Simulation summary

With r2SCAN, we obtain for Hf2TiN2 in R-3m, rhombohedral a ρ of 11.08 g/cc, an energy above the convex hull of competing phases of 76 meV per atom, an energy of cohesion of 6.96 eV per atom and a DOS at EF of 0.32 per eV per atom.
Calculations on Ge5Te7 in C2/m, monoclinic with r2SCAN+rVV10 yield a ρ of 6.07 g/cc, an energy above the convex hull of competing phases of 94 meV per atom, an energy of cohesion of 3.12 eV per atom and a DOS at EF of 0.35 per eV per atom.